First-principles data

Calculations on BaBi2S4 [Cmcm] with PET-OMat-S (machine-learned potential) yield a lowest optical phonon at the zone centre (negative if imaginary) of -26.74 cm⁻¹.
With MACE-MPA-0 (machine-learned potential), we obtain for Ca2Au4ZnGaIn2 [C222] (on the lattice of Ba2Au4ZnGaIn2) a lowest optical phonon at the zone centre (negative if imaginary) of 25.23 cm⁻¹.
Calculations on BiSeCl [R3m] with r²SCAN+D3(BJ) yield a lowest optical phonon at the zone centre (negative if imaginary) of 96.08 cm⁻¹, a mean lattice thermal conductivity at 300 K of 2.763 W/(m K), a lattice thermal conductivity across the c axis at 300 K of 3.664 W/(m K), a lattice thermal conductivity along the c axis at 300 K of 0.959 W/(m K) and a mean lattice thermal conductivity at 300 K with a single isotope of each element of 2.778 W/(m K).
With PBEsol, we obtain for hexagonal InGaO3 [P63/mmc] (+2.25% shear strain between [0001] and [11-20]) a lowest optical phonon at the zone centre (negative if imaginary) of 82.53 cm⁻¹, a mean electronic relative permittivity of 4.609 and a long-wavelength refractive index (mean over directions) of 2.147.